Calculated properties

Q: What does DFT-r2SCAN give for interstitial O in amorphous InGaZnO4 (cooled at 270 K/ps) (charge 0, as a peroxide ion, with O bonded to In at 2.15 Å, In at 2.21 Å, Zn at 2.36 Å, and O bonded to Zn at 1.99 Å, Zn at 2.12 Å) (remark: a learned potential made the glass)?
A: The length of the O-O bond is 1.477 Å, the harmonic frequency of the defect's highest localized mode with the host clamped is 874 1/cm and the mean Bader charge on those oxygen atoms is -0.71 e.